| crystal | case | theory | remark | result |
|---|---|---|---|---|
| one substitutional S at a first-layer N site on TiN(100) | S relaxes off the site | r2SCAN+rVV10 on rescaled rev-vdW-DF2 geometries | the same calculation in rev-vdW-DF2 missed its lab check on pure metals | substitution energy (S taken from gaseous H2S minus H2, N returned to gaseous NH3 minus 3/2 H2) -1.15 eV; segregation energy relative to the equivalent site 4.3 Å below the surface (negative if this site is favored) -3.89 eV |
| Ru in place of one Si atom 0.3 Å below the Si-terminated C49-TiSi2(021) surface | axes a < c < b | rev-vdW-DF2 | this method missed its lab check on pure metals; the real surface would probably be partly covered by its own adatoms | formation energy of substitutional Ru on the Si site (referenced to the elemental solids) 0.83 eV; segregation energy relative to the equivalent site 5.1 Å below the surface (negative if this site is favored) 0.00 eV |